DFT results

When polar Pca2₁ ZrO$_2$ containing Lu on 12.5% of cation sites together with compensating O-site vacancies on 3.12% of O sites (σ = 0, Zr$_{28}$Lu$_4$O$_{62}$ SQS (one configuration), lowest path found for P reversal of 32 f.u., no constraint on the path) is calculated with HSE06 on r²SCAN+rVV10 geometries (remark: not checked against measurements), the ferroelectric switching barrier is 6.0 meV per formula unit.
When a peroxide defect formed by hole self-trapping (charge state +2) in amorphous In-Ga-Zn-O (In:Ga:Zn = 1:2:1) (on atoms within a few Å of an O site at the top of the valence band, originally bonded to Ga at 1.92 Å, Zn at 1.92 Å, Zn at 1.95 Å, In at 2.41 Å, Fermi level at the conduction band minimum, against the perfect film) is calculated with HSE06 (relaxed in HSE06) (remark: a learned potential made the glass; not checked against measurements, and a related check on crystals missed; one site in one model), the energy required to form the defect in charge state +2 is 2.77 eV.